First-principles data

We ran PBEsol ΔSCF on r²SCAN+rVV10 geometries on a surface Al atom (bonded to 3 O, and to N of the adsorbate; 0.3 Å above the adsorbate-free surface's top heavy atom; one of 2 alike) beside reacted Ta(NMe2)5 (split into C8H24N4Ta (on Al and O) and C2H6N (on Al)) on clean α-Al2O3(0001) surface (θ = 0.73 nm⁻²) (remark: its lab check passed, but had no case like this; its calibration, in a metal, may not carry over; other products may be lower) and found that its Al 2p3/2 XPS binding energy referred to the vacuum level of the surface before adsorption and calibrated to a single measured peak is 77.86 eV. When a rearranged form of bare monoclinic HfO2(001), after replacing 11.4 O per nm² by S (lateral cell area of 1.05 nm²) is calculated with rev-vdW-DF2//r²SCAN+rVV10 (remark: a rebuilt layer, which a real surface needn't reach), the ΔE_vac vs. the unmodified surface (referenced to the potential deep in the slab) is 0.30 eV. When substitutional H in germanium (net charge -3, off-centre H in the optimised geometry, akin to an interstitial with an adjacent vacancy) is calculated with GGA-PBEsol (remark: rough, as its electronic state depends on the k-points; the host's gap nearly or wholly closes in this functional; rough, as an atom is too loosely held to be harmonic; sensitive to a small gap between the defect's levels), the smallest eigenvalue of the on-site force-constant matrix of H is 0.4 eV/Å², the middle eigenvalue of the on-site force-constant matrix of H is 0.4 eV/Å² and the on-site force constant of H along the stiffest direction is 11.6 eV/Å². When the conversion of adsorbed AlH(CH3)2 and adsorbed RuF5 into adsorbed AlH(CH3)2F and adsorbed RuF4 on Al-terminated RuAl(100) is calculated with harmonic transition-state theory on optB88-vdW//rev-vdW-DF2 (remark: the same calculation in rev-vdW-DF2 missed its lab check on barriers), the log10 of the forward rate constant in s⁻¹ at 200 °C, per site at unit coverages is 8.1, the log10 of the forward rate constant in s⁻¹ at 300 °C, per site at unit coverages is 9.1, the log10 of the forward rate constant in s⁻¹ at 400 °C, per site at unit coverages is 9.7 and the base-10 logarithm of the per-site reverse rate constant in s⁻¹ at 300 °C and unit coverages is -9.6. When the aqueous cleavage of the Si-O bond of Si(CH3)-O at a corner of the cage Si4O6, whose other corners bear H (a cluster model of a low-k organosilicate) by HF (3 additional explicit water molecules, 1 M etchant, associative mechanism) is calculated with ωB97M-V/SMD//B3LYP-D4 (remark: this method missed its lab check), the ΔGRC relative to isolated reactants (T = 25 °C) is 34.5 kJ/mol, the Gibbs free energy difference ΔG at 25 °C of transition state 1 (Si-F formation accompanied by H transfer) with respect to the sum of the isolated reactants is 58.6 kJ/mol, the Gibbs energy of the addition intermediate at 25 °C measured from the isolated reactants is 54.8 kJ/mol and the ΔG of the product complex vs. separated reactants (25 °C) is -46.5 kJ/mol. When a C atom (in C6H15O3Si; bonded to 3 H and C; one of 3 alike) of the adsorbed product of the step N-H* + Si(OEt)4 → N-Si(OEt)3* + EtOH on β-Si3N4(0001) with 6.0 NH2 and 6.0 NH per nm² (coverage 0.67 per nm²) is calculated with HSE06 ΔSCF on r²SCAN+rVV10 geometries (remark: its lab check passed, but had no case like this; the product may have lower forms), the C 1s XPS binding energy referred to the vacuum level of the surface before adsorption and calibrated to a single measured peak is 289.33 eV. When the Li-Mg pair (Li_Zn–Mg_Zn) in zinc(II) oxide (charge -1, atom: Li with 4 O at 1.97 to 1.98 Å, part of the defect) is calculated with r²SCAN ΔSCF (remark: such values missed their lab check, which had only other elements), the Li 1s core-level shift with respect to Li_Zn in the -1 charge state is 0.01 eV, the Li 1s initial-state CLS vs. Li_Zn (q = -1) is 0.00 eV and the final-state contribution to the Li 1s core-level shift relative to Li on the Zn site in charge state -1 is 0.01 eV. We ran PBEsol ΔSCF on r²SCAN+rVV10 geometries on a C atom (in C5H9N2, which has no bond to the surface; bonded to H, C and N; one of 2 alike) of reacted 1,3-dimethylimidazol-2-ylidene (turned into C5H9N2 (with H from the slab, with no bond to the surface)) on (0001) surface of 4H-SiC with every top-layer Si atom terminated by a single OH (θ = 1.02 nm⁻²) (remark: not checked against measurements; an idealized termination; other products may be lower) and found that its core-level C 1s binding-energy shift (relative to C bonded to H, C and N in gaseous IMe) is 1.46 eV. When aqueous-phase Si–Cl cleavage through HF attack on a Si(SiH3)3–Cl cluster representing silicon after halogen etching (3 additional explicit water molecules, 1 M etchant, associative mechanism) is calculated with ωB97M-V/SMD//B3LYP-D4 (remark: this method missed its lab check; the change with temperature is unreliable; rough, as its top isn't a saddle; a lower path may exist), the activation free energy at 80 °C (largest rise from the reactants or any earlier minimum) is 70.2 kJ/mol and the log₁₀(k_TST/s⁻¹) per bond (80 °C, [etchant] = 1 M) is 2.5. When randomly distributed C_N substitutional defects in titanium mononitride (space group Fm-3m, no. 225) (defect-to-lattice-site ratio 5.8:100, corresponding to 12% of the nitrogen positions) is calculated with GGA-PBEsol, the crystal density is 5.45 g/cm3 and the volumetric strain with respect to the ideal crystal with an equal number of sites (error bar of at least 0.5 percentage points) is 0.7 %. When the aqueous oxidation of the Ge-Ge bond of GeH2(GeH3)-GeH3 (a cluster model of germanium) by peracetic acid (3 further explicit waters, etchant at 1 mol/L, one-step oxidation) is calculated with ωB97M-V/SMD//B3LYP-D4 (remark: this method missed its lab check; B3LYP-D4 and ωB97M-V disagree, so the saddle may be misplaced; probably too high, as this functional overestimates saddles with a long O-O bond; ωB97M-V's barriers for Ge and SiGe are far above those from measured etch rates), the gas-phase electronic contribution to the activation free energy at 25 °C is 111.3 kJ/mol, the ΔΔG‡_solv (continuum model, 25 °C) is -6.0 kJ/mol, the ZPE contribution to ΔG‡ at 25 °C is -0.4 kJ/mol, the ΔH_therm contribution to ΔG‡(25 °C) is 2.6 kJ/mol and the -TΔS term in the Gibbs free energy barrier at 25 °C is 49.3 kJ/mol. When the H-H pair (H_i–H_i) in anatase titania (space group I41/amd, no. 141) (charge +2, atom: O with 1 H at 0.98 Å and 3 Ti at 2.09 to 2.20 Å, 1.0 Å from the defect) is calculated with r²SCAN ΔSCF (remark: such values missed their lab check), the O 1s core-level shift (CLS) referenced to the ideal bulk crystal is 1.90 eV, the initial-state contribution to the O 1s core-level shift relative to the perfect crystal is 0.93 eV and the screening contribution to the O 1s binding-energy shift with respect to the pristine crystal is 0.97 eV. We ran r²SCAN+rVV10 on polar orthorhombic (Pca21) HfO2 with Mn on 6.25% of the cation sites and compensating vacancies on 3.12% of the O sites (unstressed, one Hf30Mn2O62 special quasi-random structure, single-domain, long axis labelled 1, positive 3 along the polarization relative to the fluorite parent phase) (remark: not checked against measurements) and found that its C11 is 373 GPa, its C22 is 380 GPa, its C33 is 388 GPa, its C23 is 129 GPa, its C13 is 116 GPa and its C12 is 144 GPa. We ran PBE0-D3(BJ)/SMD//B3LYP-D4 with 12 explicit outer waters on the aqueous equilibrium [CrO3Cl]⁻ + Cl⁻ + H⁺ ⇌ [CrO2Cl2(OH)]⁻ (remark: not checked against measurements, and ωB97M-V/SMD's mean absolute error on binding constants is 1.8 log units; a species often fell apart among outer waters) and found that its log K at 25 °C is -14.1. We ran r²SCAN on an In atom (with a share of the trapped electrons; neighbours O at 2.10, 2.18 and 2.40 Å; H at 2.11 Å; nearest metal In at 2.82 Å; 1.4 Å from the defect) at an O vacancy holding one H (charge -1; as H on metal; the missing O was bonded to 2 In and 1 Ga; nearest metals In at 1.4 Å, In at 1.9 Å, Ga at 2.2 Å, In at 3.4 Å and In at 3.4 Å) in In-Ga-O in the amorphous phase (In:Ga at. ratio 2:1) (remark: a learned potential made the glass; metals trap two of the electrons, and in HSE06 such forms are almost never as stable as charge +1) and found that its sphere-projected s population difference for the same atom (defective minus defect-free) is 0.18. We ran r²SCAN ΔSCF on HSE06 geometries on an O atom (bonded to 1 Al at 1.84 Å and 2 Zr at 2.06 to 2.10 Å; 1.7 Å from the defect's centre; 1.3 Å into the amorphous ZrO2 from the interface) at an O vacancy (charge +2; 1.7 Å into the amorphous ZrO2 from the interface) in a stack of amorphous ZrO2 on amorphous Al2O3 (remark: atoms' shifts narrowly missed their lab check; one small model of the interface; includes a wider rearrangement of the stack) and found that its O 1s binding energy shift with respect to the same atom without the defect is 0.31 eV.